{"compound": "Cd₃SeS₂(100) slab", "space_group": "Imm2", "system": "10.4 Å thick film", "method": "r2SCAN+D3(BJ)", "remark": "doubtful: it includes the strain energy of another functional's geometry", "E_surf [J m-2]": 0.5}
{"compound": "B1 lutetium(III) nitride(001) slab", "system": "7.1 Å thick film", "method": "PBE", "E_surf [J m-2]": 1.2}
{"compound": "Mg3ZnCd2Te6", "space_group": "Cm", "system": "(010) surface, 13.6 Å film", "method": "CHGNet 0.3.0 (machine-learned potential)", "E_surf [J m-2]": 0.1}
{"compound": "hcp elemental ruthenium(0001) slab", "system": "17.2 Å thick film", "method": "PBE", "E_surf [J m-2]": 2.7}
{"compound": "AuIn₂(111) slab", "space_group": "Fm-3m", "system": "7.5 Å thick film", "method": "PBE", "remark": "doubtful: it includes the strain energy of another functional's geometry", "E_surf [J m-2]": 0.5}
{"compound": "SrIn₂As₂(11-20) slab", "space_group": "P6₃/mmc", "system": "8.6 Å thick film", "method": "PET-OMAD-S (machine-learned potential)", "E_surf [J m-2]": 0.7}
{"compound": "Cd2ZnS3", "space_group": "P3m1", "system": "(11-20) surface, 4.1 Å film", "method": "PBE", "E_surf [J m-2]": 0.3}
{"compound": "InBNP", "space_group": "R3m", "system": "(11-20) surface, 6.8 Å film", "method": "PBEsol", "remark": "doubtful: it includes the strain energy of another functional's geometry", "E_surf [J m-2]": 1.1}